Calculated properties

compound  symmetry  case  theory  lowest ω_opt(Γ) (< 0 if imaginary) [cm⁻¹]
TiAl  P-6m2, No. 187  +2% biaxial strain in the (0001) plane  PBE  181.8